Formula  Space group  Case  Functional  Remark  Highest optical phonon frequency at Γ [cm-1]
InGa3P3As  R3m  -1% biaxial strain in the (0001) plane  CHGNet 0.3.0+D3(BJ) (machine-learned potential)  without LO-TO splitting  261